DFT results

* LuV<sub>x</sub>As<sub>1−x</sub>O<sub>4</sub> (x = 0.5) [I4<sub>1</sub>/amd, no. 141], random solid solution: r2SCAN mixing energy -0.5 meV/atom, interaction parameter -0.013 eV per shared site, density 6.60 g/cm³, volume above Vegard's law 0.0 %